We ran r²SCAN on TlAgF6 in P-1, #2 and found that its phonon energy ħω below which 90% of the lattice screening arises is 74 meV.